Calculated properties

| Formula | Symmetry | Method | Result |
|---|---|---|---|
| Fr2LiVS4 | Fddd | r2SCAN+rVV10 | theoretical minimum vertical gap between the valence and conduction bands 1.86 eV; theoretical E_gap with SO coupling 1.86 eV; theoretical lowest direct bandgap including spin-orbit interaction 1.86 eV |
| C24H36CoN2O8 | P1 | DFT-HSE06 | theoretical minimum vertical gap between the valence and conduction bands 4.89 eV |